Q: What does PBEsol give for a 4-atom tin nucleus on the clean MgO(100) surface (unreacted with the surface) (remark: the same calculation in r2SCAN+rVV10 missed its lab check; the flat form isn't level)?
A: The energy of the heaped or upright form less the flat-lying form is 1.62 eV.

Task: estimate the rev-vdW-DF2 result for ZnO(10-10)-supported Cu_6 (clean surface, wurtzite phase) (unreacted with the surface) (remark: the same calculation in r2SCAN+rVV10 missed its lab check).
Answer: energy of the heaped or upright form less the flat-lying form 0.15 eV

Q: What does RPBE give for 5-atom Ni nucleus on an Ag(111) substrate (unreacted with the surface) (remark: the same calculation in r2SCAN+rVV10 missed its lab check)?
A: The energy of the heaped or upright form less the flat-lying form is -0.24 eV.

Task: estimate the r²SCAN+rVV10 result for Mo_4/(2×2)-O/Ru(0001) (θ_O = 0.25 ML, O at hcp sites) (unreacted with the surface) (remark: this method missed its lab check; a larger cell may hold a lower, longer shape; rests on an intact structure that is metastable against reacting with the surface; the slab's magnetism may be an artefact).
Answer: energy of the heaped or upright form less the flat-lying form 0.79 eV

Q: What does r²SCAN+rVV10 give for ruthenium cluster containing 4 atoms on alpha-cristobalite SiO2(101), single silanol density 4.9 per nm² (unreacted with the surface) (remark: this method missed its lab check; rests on an intact structure that is metastable against reacting with the surface; the flat form isn't level)?
A: The energy of the heaped or upright form less the flat-lying form is -0.31 eV.

Q: What does rev-vdW-DF2 give for a 5-atom Al cluster on Si(111), with one H on each top Si atom (unreacted with the surface) (remark: the same calculation in r2SCAN+rVV10 missed its lab check; a larger cell may hold a lower, longer shape; rests on an intact structure that is metastable against reacting with the surface; the heaped form may be barely stable, or a saddle)?
A: The energy of the heaped or upright form less the flat-lying form is -0.20 eV.

Task: estimate the r²SCAN+rVV10 result for a 5-atom Au cluster on monolayer WSe2 (unreacted with the surface) (remark: this method missed its lab check; the program warned about an electronic state; the flat form isn't level).
Answer: energy of the heaped or upright form less the flat-lying form -0.09 eV

Task: estimate the RPBE result for 2-atom Pt nucleus on a Mo(110) substrate (unreacted with the surface) (remark: the same calculation in r2SCAN+rVV10 missed its lab check).
Answer: energy of the heaped or upright form less the flat-lying form 3.08 eV

Q: What does r²SCAN+rVV10 give for a 4-atom platinum cluster on the bare (0001) face of β-Si3N4 (unreacted with the surface) (remark: this method missed its lab check; the surface is metastable, as it has a lower form)?
A: The energy of the heaped or upright form less the flat-lying form is 0.59 eV.

Task: estimate the r²SCAN+rVV10 result for 5-atom Ta nucleus on an Al(111) substrate (unreacted with the surface) (remark: this method missed its lab check; a larger cell may hold a lower, longer shape; rests on an intact structure that is metastable against reacting with the surface).
Answer: energy of the heaped or upright form less the flat-lying form 0.05 eV

Task: estimate the PBEsol result for a 5-atom iridium nucleus on the clean TaC(100) surface (unreacted with the surface) (remark: the same calculation in r2SCAN+rVV10 missed its lab check; a larger cell may hold a lower, longer shape).
Answer: energy of the heaped or upright form less the flat-lying form -0.46 eV

Task: estimate the RPBE result for a 3-atom Ir cluster on Co(0001) (unreacted with the surface) (remark: the same calculation in r2SCAN+rVV10 missed its lab check; the heaped form may be barely stable, or a saddle).
Answer: energy of the heaped or upright form less the flat-lying form 1.58 eV

Q: What does PBEsol give for Ag_2 on single-layer WS2 (unreacted with the surface) (remark: the same calculation in r2SCAN+rVV10 missed its lab check)?
A: The energy of the heaped or upright form less the flat-lying form is -0.03 eV.

Q: What does r²SCAN+rVV10 give for a 2-atom Ir cluster on bare GaN(10-10) (unreacted with the surface) (remark: this method missed its lab check)?
A: The energy of the heaped or upright form less the flat-lying form is 1.99 eV.

Task: estimate the r²SCAN+rVV10 result for the Ti_5 cluster on a 1T-HfS2 monolayer (unreacted with the surface) (remark: this method missed its lab check).
Answer: energy of the heaped or upright form less the flat-lying form 0.19 eV

Task: estimate the rev-vdW-DF2 result for Al_4 cluster on the bare buckled-dimer Ge(100) surface in its p(2×2) cell (unreacted with the surface) (remark: the same calculation in r2SCAN+rVV10 missed its lab check; an atom lies within the surface).
Answer: energy of the heaped or upright form less the flat-lying form 0.79 eV

Task: estimate the RPBE result for a cluster of 3 Cu atoms on the clean W termination of WC(0001) (unreacted with the surface) (remark: the same calculation in r2SCAN+rVV10 missed its lab check; the heaped form may be barely stable, or a saddle).
Answer: energy of the heaped or upright form less the flat-lying form 1.22 eV

Q: What does RPBE give for 6-atom Sn nucleus on a W(110) substrate (unreacted with the surface) (remark: the same calculation in r2SCAN+rVV10 missed its lab check; a larger cell may hold a lower, longer shape)?
A: The energy of the heaped or upright form less the flat-lying form is 1.19 eV.

Q: What does RPBE give for a cluster of 6 Au atoms on the clean Ti termination of TiN(111) (unreacted with the surface) (remark: the same calculation in r2SCAN+rVV10 missed its lab check; a larger cell may hold a lower, longer shape; the slab's magnetism may be an artefact)?
A: The energy of the heaped or upright form less the flat-lying form is 0.94 eV.

Task: estimate the PBEsol result for Ru_5 cluster on the clean α-Al2O3(0001) surface (unreacted with the surface) (remark: the same calculation in r2SCAN+rVV10 missed its lab check; the flat form isn't level).
Answer: energy of the heaped or upright form less the flat-lying form -0.37 eV

Task: estimate the r²SCAN+rVV10 result for a 5-atom W cluster on θ-TaN(0001), with a full layer of NH in the places of the next N (unreacted with the surface) (remark: this method missed its lab check; a larger cell may hold a lower, longer shape; rests on an intact structure that is metastable against reacting with the surface; the slab's magnetism may be an artefact; an idealized termination).
Answer: energy of the heaped or upright form less the flat-lying form -4.97 eV

Q: What does RPBE give for 5-atom Mo nucleus on a Ti(0001) substrate (unreacted with the surface) (remark: the same calculation in r2SCAN+rVV10 missed its lab check; the slab's magnetism may be an artefact)?
A: The energy of the heaped or upright form less the flat-lying form is 0.74 eV.

Task: estimate the PBEsol result for Al_5 on monolayer h-BN (unreacted with the surface) (remark: the same calculation in r2SCAN+rVV10 missed its lab check).
Answer: energy of the heaped or upright form less the flat-lying form -0.03 eV

Task: estimate the HSE06+D3(BJ)//r²SCAN+rVV10 result for W_4 on single-layer MoSe2 (unreacted with the surface) (remark: the same calculation in r2SCAN+rVV10 missed its lab check; rests on an intact structure that is metastable against reacting with the surface; the program warned about an electronic state).
Answer: energy of the heaped or upright form less the flat-lying form -0.86 eV

Task: estimate the r²SCAN+rVV10 result for a 2-atom gold nucleus on the clean ZrN(100) surface (unreacted with the surface) (remark: this method missed its lab check; the program warned about an electronic state).
Answer: energy of the heaped or upright form less the flat-lying form 1.72 eV

Task: estimate the r²SCAN+rVV10 result for a 3-atom Mn cluster on graphene (unreacted with the surface) (remark: this method missed its lab check; its magnetic state differs between methods; the flat form isn't level).
Answer: energy of the heaped or upright form less the flat-lying form -0.50 eV

Task: estimate the RPBE result for 3-atom Mg nucleus on a Cu(111) substrate (unreacted with the surface) (remark: the same calculation in r2SCAN+rVV10 missed its lab check; the program warned about an electronic state).
Answer: energy of the heaped or upright form less the flat-lying form 2.05 eV

Q: What does PBEsol give for a 5-atom rhodium nucleus on the clean TiC(100) surface (unreacted with the surface) (remark: the same calculation in r2SCAN+rVV10 missed its lab check; a larger cell may hold a lower, longer shape; rests on an intact structure that is metastable against reacting with the surface)?
A: The energy of the heaped or upright form less the flat-lying form is 0.58 eV.

Q: What does r²SCAN+rVV10 give for 4-atom Mo nucleus on a Pt(111) substrate (unreacted with the surface) (remark: this method missed its lab check; the program warned about an electronic state)?
A: The energy of the heaped or upright form less the flat-lying form is 1.57 eV.

Task: estimate the PBEsol result for a 6-atom tin cluster on the bare (001) face of β-Mo2N (unreacted with the surface) (remark: the same calculation in r2SCAN+rVV10 missed its lab check).
Answer: energy of the heaped or upright form less the flat-lying form 0.13 eV

Q: What does PBEsol give for a supported Sb_4 cluster on bare m-HfO2(-111) (unreacted with the surface) (remark: the same calculation in r2SCAN+rVV10 missed its lab check; the flat form isn't level)?
A: The energy of the heaped or upright form less the flat-lying form is -0.54 eV.